Calculated properties

Q: What does SevenNet-0 (machine-learned potential) give for RbZnInCl6 (space group P312)?
A: The bulk modulus B is 15 GPa.